Simulation summary

compound & symmetry & system & method & remark & result \\
\hline
gas-phase reaction AlMe3(AsH3) → AlMe3 + AsH3 & - & - & PBE0-D3(BJ) & this method missed its lab check & bond dissociation enthalpy, ΔH_298 36.6 kJ/mol; ΔS(298 K, 1 bar) for the reaction 140 J/(mol K) \\
gas-phase reaction SbH2(OEt) → SbH2 + OEt & - & - & PBE0-D3(BJ) & not checked against measurements & bond dissociation enthalpy, ΔH_298 252.9 kJ/mol; ΔS(298 K, 1 bar) for the reaction 176 J/(mol K) \\
C_N at the 180° domain wall parallel to (21$\bar{3}$0) in hexagonal wurtzite AlN & - & IDB* inversion boundary, one kink per 2½ unit cells, kink-migration step, biaxial strain of -2% ⊥ P, defect charge q = -1, one defect per 81 Å² of boundary & PBEsol on r2SCAN+rVV10 geometries & not checked against measurements; uncorrected for its images' field, which can attract the wall & energy barrier for the domain wall to step through the defect in the easier direction 1.019 eV; energy barrier for the DW to step through the point defect, hard direction of motion 1.021 eV; maximum cumulative energy rise as the domain wall passes the defect, easier direction 1.280 eV; overall barrier to wall passage through the defect, higher-barrier direction 1.288 eV \\
bare Co(0001) & - & surface Co atom (bonded to 9 Co, and to 2 C and O of the adsorbate; 0.1 Å above the adsorbate-free surface's top heavy atom) beside intact adsorbed acetylacetone (enol), coverage 1.19 per nm² & RPBE ΔSCF on r2SCAN+rVV10 geometries & its lab check passed, but had no case like this; its calibration, in a metal, may not carry over; about the mean of a spin-split line & cobalt 2p3/2 electron binding energy below the Fermi level after calibration against a single experimental peak 778.16 eV \\
precursor complex for the gas-phase SiH$_3$N(CH$_3$)$_2$ + SiH$_2$ → CH$_3$N(CH$_3$)SiH$_2$SiH$_3$ insertion & - & spin singlet & ωB97X-D3(BJ) & - & entropy difference ΔS vs. free reactants (298 K, 1 bar) -168.0 J/(mol K); r(N–Si) for the extra bond linking the two reactants 2.01 Å; MBO(N–Si) for the additional bond between reactants 1 and 2 0.60; Hirshfeld charge of the first reactant fragment 0.29 e \\
gas-phase reaction B(NEtMe)3 + H2O → B(NEtMe)2(OH) + HNEtMe & - & - & ωB97M(2)//PBE0-D3(BJ) & not checked against measurements & ΔrH(298 K) -28.4 kJ/mol \\
germanium & #194 & Al substituting for Ge at the I3-type (T2) stacking fault on the (0001) plane, net charge -1 e & HSE06 on r2SCAN geometries (VASP) & not checked against measurements & ΔE$_{seg}$ (site adjacent to the fault plane, nearest position, negative = segregation favored) 0.006 eV; E$_{seg}$ at the most stable site near the fault, negative for binding 0.002 eV \\
the aqueous equilibrium [CrCl3(H2O)3] ⇌ [CrCl3(OH)(H2O)2]⁻ + H⁺ & - & - & ωB97M-V/SMD//B3LYP-D4 with no outer waters and a literature proton hydration energy & this method missed its lab check; the method's mean absolute error on like measurements is 4.1 log units & pK_a at 25 °C 5.0; ΔG° of reaction at 25 °C 28.5 kJ/mol \\
Mn substituting for Al at the Σ3 (112)[1-10] symmetric tilt grain boundary in CsCl-type RuAl & - & 4.59 solute atoms per nm² & LDA + Landauer transport & the same calculation in r2SCAN missed its lab check on pure metals' clean boundaries; what a magnetic solute adds depends strongly on the functional; may not be converged & specific resistance for spin-up electrons 2.97 fΩ m²; specific resistance, ↓ spin channel only 1.94 fΩ m² \\
SrTiO$_3$ in non-crystalline form & - & reaction Ti-O + H2O → Ti-OH + H-O of one molecule with one Ti-O bond, at a representative 1.78 Å Ti–O bond, attacked Ti coordinated by 4 O, leaving O by 1 Ti and 3 Sr at 99°, 108° and 133° to the bond & PBE0-D3(BJ) on r2SCAN+rVV10 geometries & not checked against measurements; a learned potential made the glass; other bonds change too; the search is unsure in glasses with a metal & insertion energy of the intact molecule from the gas phase to a site beside the bond in the empty glass -0.68 eV \\
HF-exposed β-Si$_3$N$_4$(0001) with 6.0 NH$_2$/nm² and 6.0 NH/nm², after 4.0 HF/nm² had adsorbed & - & 1.50 nm² supercell & r2SCAN+rVV10 & from a provisional projection & bond-averaged H-N ICOHP for added H atoms with N coordination number 1 -8.46 eV; avg. H-N bond order from ICOBI, added H on 1 N 0.78 \\
Y (single atom) / free-standing pristine 1L 1T-PtSe$_2$ & - & - & RPBE on r2SCAN+rVV10 geometries & not checked against measurements; may not be converged & energy barrier for passing through the monolayer from its lowest-energy site 2.09 eV \\
Ge-doped t-Hf$_{0.5}$Zr$_{0.5}$O$_2$ (P42/nmc, 6.25% Ge on cation sites) & - & Hf$_{15}$Zr$_{15}$Ge$_2$O$_{64}$ SQS supercell, one configuration, matched to the polar phase's (001) plane at -2% biaxial strain, own lowest-energy orientation & r2SCAN+rVV10 & this method missed its lab check & one third of the trace of the static dielectric tensor at fixed strain 38.6; out-of-plane static permittivity at fixed strain, fourfold axis in plane 52.5; smallest principal value of ε$_r$^S (static) 18.8; middle principal static relative permittivity at fixed strain 43.7; maximum principal static dielectric constant, strain-clamped 53.3 \\
diplatinum silicide & #139 & vacant Pt site & RPBE & the same calculation in r2SCAN missed its lab check on diffusion in compounds & migration barrier perpendicular to the c axis 1.11 eV; activation energy for diffusion in the basal plane (formation + migration), stoichiometric crystal at 300 °C 2.15 eV; migration energy along the c axis 1.58 eV; activation energy for diffusion along c (formation + migration), stoichiometric crystal at 300 °C 2.62 eV \\
polar orthorhombic (Pca21) Hf0.5Zr0.5O2 with Sc on 6.25% of the cation sites and compensating vacancies on 1.56% of the O sites & - & (111) film at -1% biaxial strain, one quasi-random Hf15Zr15Sc2O63 cell, uniform polarization reversal with the polar and spacer layers swapping roles & r²SCAN & the same calculation in r2SCAN+rVV10 missed its lab check; real films switch at far lower fields & intrinsic switching field from the maximum slope of the energy path, forward 11.4 MV/cm; intrinsic E$_c$ from the steepest slope of the path (backward) 10.5 MV/cm \\
a shorted capacitor of wurtzite GaN (0001) between Zr-ended ZrN(111) electrodes & - & 8 cation planes thick, rock-salt ZrN strained to fit the film, abrupt single-domain model & PBEsol with a finer k-mesh on r2SCAN+rVV10 geometries & the same calculation in r2SCAN+rVV10 missed its lab check; carriers spilled into the film in r2SCAN+rVV10, so barriers and fields reflect a pinned band edge, not the interface; includes any change in the interface's bonding & switching-induced shift of the electron injection barrier (P away from minus toward the electrode) -1.46 eV \\
the reaction SiClI3* → SiClI2* + I* on Co/Si-terminated CoSi(100) & - & - & harmonic transition-state theory on optB88-vdW//rev-vdW-DF2 & the same calculation in rev-vdW-DF2 missed its lab check on barriers & log10(k$_{rev}$/s⁻¹) at 300 °C, per site at unit coverages 7.0; log10 γ at 300 °C, γ = reaction probability per gas-surface collision 0.0 \\
gaseous AsH(vinyl)⁻ & - & singlet, anion of: hydrido(vinyl)arsenic & ωB97X-D3(BJ) & - & As–H distance (center to ligand) 1.535 Å; As–C distance (center to ligand) 1.916 Å; C–As–H valence angle 95 degrees \\
hydrogenated amorphous carbon (a-C:H) with 36% H (modelled as C96H54) & - & one He atom & r2SCAN on r2SCAN+rVV10 geometries & not checked against measurements; the glass is a bond-switching model & overall permeation barrier along the optimal minimum-energy path (MEP) through the glass, referenced to the isolated gas species (5-cell median) 0.52 eV; median diffusion activation energy E$_D$ (5 cells, maximum along the most favourable pathway through the glass, measured from the most stable site) 0.50 eV \\
gaseous AlMe2(NMe3) & - & name: dimethyl(trimethylamine)aluminium & binary-encounter-Bethe (BEB) theory on Hartree-Fock orbitals with an ωB97M-V threshold & not checked against measurements & Maxwell-averaged electron ionisation rate coefficient ⟨σv⟩ at T$_e$ = 2 eV 2.6e-15 m³/s; Maxwell-averaged electron ionisation rate coefficient ⟨σv⟩ at T$_e$ = 3 eV 1e-14 m³/s; Maxwell-averaged electron ionisation rate coefficient ⟨σv⟩ at T$_e$ = 5 eV 4e-14 m³/s; Maxwell-averaged electron ionisation rate coefficient ⟨σv⟩ at T$_e$ = 10 eV 1.6e-13 m³/s \\
amorphous In-Zn oxide (In:Zn = 5:1) & - & Zn atom (neighbours O at 1.89, 1.90 and 2.12 Å; nearest metal In at 2.88 Å; 1.79 Å from the defect) at an O vacancy (charge +1; the missing O was bonded to 1 In and 2 Zn; nearest metals Zn at 1.8 Å, In at 2.0 Å, Zn at 2.3 Å, In at 3.1 Å and In at 3.6 Å) & r²SCAN & not checked against measurements; a learned potential made the glass; it may ionize in a larger cell; the isotropic part lacks core polarization; this form is never the stable one in HSE06 & ⁶⁷Zn isotropic hyperfine parameter A$_{iso}$ 218 MHz; principal value of A(⁶⁷Zn) with the smallest magnitude 206 MHz; intermediate-magnitude principal value of the ⁶⁷Zn hyperfine tensor 210 MHz; principal ⁶⁷Zn HFCC (largest in magnitude) 236 MHz \\
silicon & - & defect pair of a Sn substitutional and H in an interstitial position, Cs geometry, charge q = +1 & r²SCAN & - & length of the H–Si bond at the defect center in a supercell of 64 lattice sites with single-k-point sampling 1.524 Å; total magnetic moment (spin contribution) 0 μ_B \\
on-surface decomposition Al(N(CH$_3$)$_3$)* → Al* + N(CH$_3$)$_3$* over Al/Ni-terminated NiAl(110) & - & - & RPBE//rev-vdW-DF2 & - & forward barrier E$_a$,fwd, referenced to the adsorbed reactant 0.90 eV \\
reaction SiF$_2$CH$_3$* → CH$_3$* + SiF$_2$* on Ru/Si-terminated CsCl-type RuSi(110) & - & - & r2SCAN+rVV10//rev-vdW-DF2 & the same calculation in rev-vdW-DF2 missed its lab check & forward barrier E$_a$,fwd, referenced to the adsorbed reactant 1.08 eV \\